Simulation summary

We ran SevenNet-0 (machine-learned potential) on ScGa3InN5 (Imm2) (remark: doubtful: the cell and its end members may not have kept one structure) and found that its energy of mixing ΔE_mix (reference states: Sc4InN5 and Ga4InN5, both in space group Immm) is 13.50 meV per atom. When cubic CuSb (Fm-3m) is calculated with SCAN+rVV10, the mean atomic volume is 18.9 Å3/atom. When hexagonal Ga4PN3 (P63mc) is calculated with HISS, the computed bandgap energy is 2.57 eV. When tetragonal SnZnCu2Se2S2 (P-421m) (superlattice period 2 + 2) is calculated with r2SCAN meta-GGA, the density is 5.170 g cm⁻³, the average nearest-neighbour interatomic distance is 2.368 Å, the a-axis lattice constant is 5.548 Å, the length of lattice vector c is 11.13 Å, the average bond length from S to its 4 closest atoms is 2.362 Å and the average bond length from Se to its 4 closest atoms is 2.454 Å. When MgZnHg2O4 (P-1) is calculated with DFT (PBEsol), the polycrystalline longitudinal elastic wave velocity vl is 4.021 km/s, the transverse sound velocity vt of the polycrystalline aggregate is 1.978 km/s and the Debye temperature from elastic constants is 280.7 K. We ran HSE06 hybrid DFT on rhombohedral TaK3SeTe3 (R3m) and found that its computed min. direct gap is 2.016 eV. When cubic mercury telluride (HgTe) (F-43m) (-1% [110] uniaxial strain) is calculated with B3PW91 (remark: doubtful: the reference from which the result counts may be unsound), the energy relative to the unstrained structure is -0.698 meV per atom. We ran r2SCAN meta-GGA on orthorhombic CdSr2Sb2 (Cmc21) (uniaxially strained by +1% along [001], zero transverse strain) and found that its lowest zone-center optical phonon frequency (negative if imaginary) is 51.74 cm-1. We ran HSE06 hybrid DFT on orthorhombic Al2NiSc (Cmcm) and found that its DOS near EF (about ±0.2 eV) is 0.303 states/eV per atom. When tetragonal ordered Mg0.5Zn0.5Se (P-4m2) (superlattice period 3 + 3) is calculated with PET-OMAD-S (machine-learned potential), the mean atomic volume is 24.2 Å3/atom. We ran DFT (PBEsol) on ceria (CeO2) (Fm-3m) and found that its static dielectric constant κ is 28.6. In the lab, it shows a static permittivity of 26 (bulk). We ran r2SCAN meta-GGA on Mg3HgS4 (Cmmm) and found that its formation energy per atom is -1.24 eV per atom.